compound & space group & system & method & result \\
\hline
SrSiAs2O8 & - & (100) film, about 12 Å thick (on the ordered crystal's own axes) & DFT (PBEsol) & length of lattice vector a 5.220 Å; b lattice parameter 7.300 Å; average nearest-neighbor distance ⟨dNN⟩ 1.770 Å; thickness excluding van der Waals radii 11.16 Å \\
RaSr3S4 (radium strontium sulfide) & Cmmm, no. 65 & sodium-for-strontium substitution (Na_{Sr}) (site 1 of 2), 1 in 12 & r2SCAN meta-GGA & length of lattice vector a 8.739 Å; b lattice parameter 12.38 Å; c 4.377 Å; average distance from the dopant site to its 6 nearest neighbors 3.025 Å; volumetric strain based on volume per atom -0.604 % \\
intermetallic YPtAg & P21/m, no. 11 & - & r2SCAN meta-GGA & length of lattice vector a 4.526 Å; b lattice parameter 5.617 Å; c 5.318 Å; ρ 10.63 g/cm^3; average nearest-neighbor distance ⟨dNN⟩ 2.865 Å; average bond length from Y to its 11 closest atoms 3.107 Å \\
alpha-GeTe & R3m, no. 160 & iron-for-germanium substitution (Fe_{Ge}), 12.5% Fe & r2SCAN meta-GGA & length of lattice vector a 4.162 Å; c 10.79 Å; average distance from the dopant site to its 6 nearest neighbors 2.920 Å; volumetric strain based on volume per atom -3.775 % \\
intermetallic Au2InSn3 & P-6m2, no. 187 & aluminum-for-tin substitution (Al_{Sn}) (site 4 of 4), 1 in 18 & r2SCAN meta-GGA & length of lattice vector a 4.354 Å; c 18.06 Å; average distance from the dopant site to its 6 nearest neighbors 2.717 Å; volumetric strain based on volume per atom -1.123 % \\
intermetallic La2Sn5 & P2/m, no. 10 & barium-for-lanthanum substitution (Ba_{La}) (12-fold site), 1 in 8 & DFT (PBEsol) & length of lattice vector a 4.649 Å; b lattice parameter 4.712 Å; c 17.67 Å; average distance from the dopant site to its 12 nearest neighbors 3.383 Å; volumetric strain based on volume per atom 1.238 % \\
intermetallic MgGa6Al & P4/mmm, no. 123 & - & r2SCAN meta-GGA & length of lattice vector a 4.212 Å; c 7.894 Å \\
Cu4GeLa2P3 & P-4m2, no. 115 & - & r2SCAN meta-GGA & length of lattice vector a 4.197 Å; c 9.653 Å; ρ 6.813 g/cm^3; average nearest-neighbor distance ⟨dNN⟩ 2.543 Å; average bond length from P to its 4 closest atoms 2.425 Å \\